crystal	symmetry	case	theory	remark	result
rutile titanium dioxide	P42/mnm	interstitial sodium (Na_{i}), growth conditions chosen to minimise the dopant's formation energy, Na chemical potential -1.44 eV referenced to the element	r2SCAN with HSE06 band edges	a lower state may be missing; not checked against measurements	formation energy at the VBM for charge state +1 -0.51 eV; formation energy with the Fermi level at midgap 1.18 eV
Ni5Al3	Cmmm	Cl on Al's site, the 4j Al site, with the a axis shorter than b	DFT-r2SCAN	not checked against measurements	formation energy relative to the most stable Cl site in the extreme Ni-rich limit, where a native defect has zero formation energy 0.00 eV; formation energy relative to the most stable Cl site in the extreme Al-rich limit, where a native defect has zero formation energy 0.23 eV; formation energy relative to the most stable Cl site, at the midpoint of the chemical potential range 0.00 eV
otherwise hydrogen-terminated Si(110) surface	-	reaction SiH2CH3* → SiH* + CH4(g) (elimination from an adsorbed fragment; the group's CH3 leaves with one of its own H atoms) at two bonded surface atoms (Ge-SiH2CH3 and Ge-H), 1.25 nm² surface cell	HSE06-D3(BJ)//r2SCAN+rVV10	not checked against measurements	E_act, measured from the start of the reaction coordinate 2.82 eV; reverse barrier from the adsorbed products 1.11 eV
HCl-exposed hydroxylated wurtzite ZnO(0001) surface (initially 5.6 bridging OH per nm², 7.4 HCl per nm² adsorbed)	-	1.08 nm² surface cell	r2SCAN+rVV10	a rebuilt layer, which a real surface needn't reach; the polar slab has an unscreened field	number of severed backbonds in the slab cell 12
gas-phase reaction AlHI2 → AlI2 + H	-	-	PBE0-D3(BJ)	not checked against measurements	DH_298 (bond dissociation enthalpy) 313.5 kJ/mol; molar reaction entropy Δ_rS_m at 298 K and 1 bar 115 J/(mol K)
interstitial F solute at the [1-10] Σ9 (221) symmetric tilt grain boundary in CsCl-type NiAl	-	one impurity atom per 0.74 nm²	RPBE	not checked against measurements; the cut leaves faces that lie above the crystal's plain ones	Rice-Wang change in work of separation per solute atom, solute at its most stable site on either fracture surface (negative if embrittling) -2.48 eV
bare Cu(111) versus amorphous SiO2 with 4.1 OH per nm²	-	initial uptake of bis(cyclopentadienyl)dimethylhafnium after the inhibitor bis(dimethylamino)dimethylsilane (100 Pa; a full layer wherever it stays), precursor at 10 Pa	transition-state theory on r2SCAN+rVV10 (no better than guessing on published processes)	this method missed its lab check on sticking probabilities; first steps on ideal surfaces, not a film's selectivity; one patch of a glass that a learned potential made; the limits are for a further step that takes 1 s or no time; the slab has a lower form; this approach missed its lab check on selectivity; uptake on Cu(111) may be too high; uptake on SiO2 is rough	lower bound on the base-10 logarithm of the uptake rate on Cu(111) relative to SiO2 at 150 °C 7.6; lower bound on the base-10 logarithm of the uptake rate on Cu(111) relative to SiO2 at 250 °C 5.0; lower bound on the base-10 logarithm of the uptake rate on Cu(111) relative to SiO2 at 350 °C 4.3; maximum log10 ratio of uptake rates, Cu(111) over SiO2, at 150 °C (upper bound) 12.3; maximum log10 ratio of uptake rates, Cu(111) over SiO2, at 250 °C (upper bound) 10.1; maximum log10 ratio of uptake rates, Cu(111) over SiO2, at 350 °C (upper bound) 8.6
Mo((CH3)3CN)2(N(CH3)2)2 adsorbed on Mo(110) precovered with 4.6 H per nm²	-	1.75 nm² cell	rev-vdW-DF2	this method missed its lab check on clean surfaces	E_ad (negative = bound) -4.60 eV; change in adsorption energy relative to the clean surface (positive = weaker binding) 0.08 eV
subsurface interstitial O under the Ru/Si-terminated CsCl-type RuSi(110) surface	-	1.4 oxygen atoms per nm², in the most stable of the sites lying 2.15 to 4.3 Å under the surface	BEEF-vdW on rescaled rev-vdW-DF2 geometries	the same calculation in rev-vdW-DF2 missed its lab check on pure metals	absorption energy (O referenced to gas-phase H2O − H2, negative = exothermic) 3.64 eV; relative energy vs. surface O 3.71 eV
cubic perovskite STO	-	tungsten at the strontium position (W_{Sr})	DFT-HSE06	this charge state isn't settled	r_min(W–O), charge state q = +4 1.72 Å; tungsten displacement from the lattice site in the +4 charge state 0.76 Å; r_min(W–O), charge state q = +2 1.97 Å; tungsten displacement from the lattice site in the +2 charge state 0.94 Å
aqueous conversion of [Pb(C5H7O2)(H2O)3]⁺ (roughly square pyramidal, singlet, ligand bound by 2 carbonyl O) to [Pb(C5H7O2)]⁺ (bent, singlet, ligand bound by 2 carbonyl O)	-	balanced by liquid water; ligand, in any protonation state: acetylacetonate	LC-ωPBE-D3(BJ)/SMD//B3LYP-D4 with no outer waters	not checked against measurements	ΔG° at 25 °C -0.4 kJ/mol
IrF5 adsorbed on the Ir(211) surface	-	-	rev-vdW-DF2	this method missed its lab check on binding energies	harmonic free energy of adsorption at 10 Pa and 200 °C -2.96 eV; harmonic free energy of adsorption at 10 Pa and 300 °C -2.65 eV; harmonic free energy of adsorption at 10 Pa and 400 °C -2.35 eV
m-hafnia	-	complex of interstitial nitrogen and interstitial nitrogen (N_{i}–N_{i}), defect charge +2, O site with CN = 3, C1 point symmetry	HSE06 at r2SCAN's lattice	-	N–N bond length at the defect 1.211 Å
Rh	Fm-3m	Cl trapped at a vacancy, Cl next to 12 Rh	RPBE on rescaled r2SCAN geometries	not checked against measurements; the small cell strains the interstitial, raising its energy	vacancy trapping energy of interstitial chlorine neglecting zero-point energy (positive when trapping is favorable) 3.98 eV; Cl–vacancy binding energy (relative to interstitial Cl, positive for attraction, with r2SCAN ZPE correction) 4.03 eV
amorphous oxide with a metal composition of In:Ga:Zn = 1:1:4	-	In atom (bonded to 5 O; to 6 O without the defect; 2.29 Å from the defect) at an O vacancy (charge 0; the missing O was bonded to 1 In and 3 Zn; nearest metals Zn at 1.5 Å, Zn at 1.7 Å, Zn at 1.8 Å, In at 2.3 Å and Zn at 3.3 Å)	DFT-r2SCAN	not checked against measurements; a learned potential made the glass; with the core hole its sign may differ	initial-state ΔBE(In 1s) vs. the In mean in the defect-free film 0.26 eV; In 1s binding energy shift without final-state effects, relative to the same atom in the absence of the defect 0.45 eV
H interstitial in amorphous In-Ga-Zn-O (In:Ga:Zn = 2:3:1)	-	model 1 (174 atoms/cell)	DD-PBE0 + transition-state theory with r2SCAN prefactors	a learned potential made the glass; the activation energy is too high, to judge by measurements	activation energy for defect diffusion (charge +1, 100–400 °C) 1.29 eV; common logarithm of the pre-exponential diffusion constant D₀ in cm² s⁻¹, charge state +1, 100 to 400 °C -0.8